Ga6AlAs6Sb [Cm] (-0.8% biaxial strain in the (001) plane) was studied in HSE06@PBE, where its calculated smallest direct gap equals 1.040 eV.

As measured, Ba0.5Sr0.5TiO3 (alloy, Pm-3m) has an optical gap of 3.96 eV (film). Within HSE, BaSrTi2O6 [P4/mmm] is found to have a calculated band gap of 3.10 eV.

YScIn4N6 [Cm] was studied in rev-vdW-DF2, where its calculated band gap equals 1.27 eV.

Ta3NbFe2C [Fd-3m] was studied in GGA-PBE, where its largest spin moment on one atom equals 1.620 μB.